According to HSE06 hybrid DFT, orthorhombic SrPdNi [Imma] has a wavenumber of the lowest-lying optical phonon at the Brillouin zone centre (negative if imaginary) of 86.38 cm-1.
According to HSE06+D3(BJ), Sb3AsS2Se4 [Cm] has an E_form of -0.24 eV per atom.
At the HSE06 hybrid DFT level, Al4TiGeO10 [Amm2] (on the lattice of Al4HfTiO10) shows a wavenumber of the lowest-lying optical phonon at the Brillouin zone centre (negative if imaginary) of 74.62 cm-1.
According to DFT (PBEsol), tetragonal PdIn2 [I4/mcm] has a ρ_0λ along c of 13.42 10⁻¹⁶ Ω m².
According to HSE06 hybrid DFT, tetragonal ZrHfZn [I4mm] (in the ZrTiZn lattice) has a wavenumber of the lowest-lying optical phonon at the Brillouin zone centre (negative if imaginary) of 156.2 cm-1.
According to DFT (PBEsol), monoclinic Zr4AgIn [P2/m] has a N(E) within ~0.4 eV of E_F of 0.893 states/eV per atom.
At the DFT (PBEsol) level, In2SnPb [I-4m2] (+2% uniaxial strain along [010], other dimensions held) shows a calculated VBM–CBM gap of 0.00 eV.
According to DFT (PBEsol), orthorhombic Sc2HfN3 [Immm] has a wavenumber of the lowest-lying optical phonon at the Brillouin zone centre (negative if imaginary) of 186.9 cm-1.